Calculated properties

r²SCAN+rVV10 gives iron-site iridium (Ir$_\text{Fe}$) in L12 FePd$_{3}$ (on 1 of 8 sublattice sites) (remark: doubtful) a total magnetic moment per cell of 33.44 μB. TM gives lanthanum-site cerium (Ce$_\text{La}$) in lanthanum aluminum tungsten oxide (LaAlWO$_{6}$) (space group P312, trigonal) (on 1 of 6 sublattice sites) a total magnetic moment per cell of 0.938 μB and a largest single-site spin moment (m$_{max}$) of 0.918 μB. HSE12 gives V substituting for Fe in Fe3Te8 (space group R-3) (1 in 9) a total magnetic moment per cell of 13 μB and a largest single-site spin moment (m$_{max}$) of 2.559 μB. TPSS gives As substituting for O (site 4 of 5) in Bi2Se3O10 (space group C2/c) (1 in 20) a total magnetic moment per cell of 1 μB and a largest single-site spin moment (m$_{max}$) of 0.385 μB. mBJ gives sulfur-site phosphorus (P$_\text{S}$) in Li$_{4}$SSe (space group P4/mmm, tetragonal) (on 1 of 4 sublattice sites) a total magnetic moment per cell of 1 μB and a largest single-site spin moment (m$_{max}$) of 0.346 μB. MS-B86bl predicts that Cu substituting for Cd (site 2 of 2) in BeCd3O4 (space group Pmn21) (1 in 12) has a total magnetic moment per cell of 1 μB and a largest single-site spin moment (m$_{max}$) of 0.657 μB. OFR2 predicts that zinc-site manganese (Mn$_\text{Zn}$) in zinc telluride (on 1 of 16 sublattice sites) has a total magnetic moment per cell of 4.999 μB and a largest single-site spin moment (m$_{max}$) of 4.269 μB. DFT-r2SCAN gives zinc-site silicon (Si$_\text{Zn}$) in zinc tungstate (space group P2/c, monoclinic) (on 1 of 4 sublattice sites) a total magnetic moment per cell of 2 μB and a largest single-site spin moment (m$_{max}$) of 0.420 μB. vdW-DF2 predicts that copper-site lead (Pb$_\text{Cu}$) in potassium copper sulfide (KCuS) (space group Pnma, orthorhombic) (on 1 of 8 sublattice sites) has a total magnetic moment per cell of 0.998 μB and a largest single-site spin moment (m$_{max}$) of 0.206 μB. DFT-r2SCAN gives a neutral Ta vacancy in Ca2MnTaO6 (space group P21/m) (40-atom cell) a total magnetic moment per cell of 11 μB and a largest single-site spin moment (m$_{max}$) of 2.589 μB. DFT-PBEsol predicts that S substituting for Cl (site 2 of 2) in RbCl (space group R3m) (1 in 14) has a total magnetic moment per cell of 1 μB. DFT-PBEsol gives the neutral titanium vacancy (V$_\text{Ti}$) in a sheet of zirconium titanium tin selenide (ZrTi$_{2}$Sn$_{2}$Se$_{10}$) (30-atom host supercell) (remark: doubtful) a total magnetic moment per cell of 1.958 μB.